Simulation summary

| Compound | Symmetry | Functional | Enthalpy of formation [eV per atom] |
|---|---|---|---|
| MoU3Cs2O12 | R-3m | r2SCAN+U | -2.9 |
| ScPd2Sn2 | Pmmn | r2SCAN | -0.7 |
| Li4B9S9 | P-1 | r2SCAN | -0.8 |
| PdAgLiBr6 | P-31c | r2SCAN+rVV10 | -0.6 |
| HgK2Se2 | C2/m | r2SCAN+rVV10 | -1.0 |
| TaTe2Br6 | P-1 | r2SCAN+rVV10 | -0.8 |
| NbScRa2O6 | Fm-3m | r2SCAN | -3.3 |
| PtPd2Ba2 | Immm | r2SCAN | -0.7 |
| Sr2AgAu3Sb4 | P-4m2 | r2SCAN+rVV10 | -0.6 |
| PaPdF6 | P-1 | r2SCAN+rVV10 | -3.2 |
| NaBrCl3 | P1 | r2SCAN+rVV10 | -0.9 |
| IrRhHf2 | Cmcm | r2SCAN | -1.0 |
| KPbTaSe4 | P21/m | r2SCAN+rVV10 | -1.0 |
| Sn2Cu2Ca | C2/m | r2SCAN | -0.3 |
| NbLi2Cs2Te4 | C222 | r2SCAN+rVV10 | -1.0 |
| Al3AgY3Ge2 | P-62m | r2SCAN | -0.7 |
| AlLaTe3 | Pnma | r2SCAN+rVV10 | -1.1 |
| Ba6AsS2Cl3 | C2/m | r2SCAN+rVV10 | -2.3 |
| Chevrel-phase Mo6CeSe8 | - | r2SCAN | -0.9 |
| Ca5Ga2As | I4/mcm | r2SCAN | -0.7 |
| Tm5Ge3C | P63/mcm | r2SCAN | -0.9 |
| PtLi2Na2O4 | C2/m | r2SCAN | -1.5 |
| Y2AtCl2 | C2/m | r2SCAN+rVV10 | -1.9 |
| La4In3Ga | Pmm2 | r2SCAN | -0.6 |
| Ag6Sr3Sb5 | Pmmn | r2SCAN+rVV10 | -0.5 |
| NaBi5Ta4O18 | Cm | r2SCAN | -2.3 |
| In10ZnAgS16 | P-4m2 | r2SCAN | -0.7 |
| LiCo8O16 | P1 | r2SCAN+U | -1.0 |
| BaCa2Mg | I4/mmm | r2SCAN | 0.0 |
| Tm2Mn2O7 | Fd-3m | r2SCAN+U | -3.0 |
| MoPt7 | I4/mmm | r2SCAN | -0.2 |
| SnMgK2Po4 | I-42m | r2SCAN+rVV10 | -0.7 |